{"compound": "elemental ruthenium", "space_group": "P63/mmc, no. 194", "system": "C–vacancy defect pair (C_i–Va_Ru)", "method": "r2SCAN", "remark": "not checked against measurements", "formation energy relative to the most stable C site [eV]": 1.83}
{"compound": "dinickel silicide", "space_group": "Pnma, no. 62", "system": "C–vacancy defect pair (C_i–Va_Ni), Ni vacancy at Wyckoff 4c, nearest Si neighbor at 2.32 Å", "method": "r2SCAN", "remark": "not checked against measurements", "formation energy above that of the most favorable C site, at the Ni-rich extreme where the formation energy of a native defect falls to zero [eV]": 1.92, "formation energy above that of the most favorable C site, at the Si-rich extreme where the formation energy of a native defect falls to zero [eV]": 0.11, "E_f − E_f,min for C sites at mid-range chemical potentials [eV]": 0.40}
{"compound": "Al3Li", "space_group": "Pm-3m", "system": "interstitial C next to a vacancy of Li", "method": "RPBE", "remark": "not checked against measurements; may not be converged with the cell's size; probably only metastable against splitting into two defects", "formation energy above that of the most favorable C site, at the Al-rich extreme where the formation energy of a native defect falls to zero [eV]": 0.61, "formation energy above that of the most favorable C site, at the Li-rich extreme where the formation energy of a native defect falls to zero [eV]": 0.94, "E_f − E_f,min for C sites at mid-range chemical potentials [eV]": 0.78}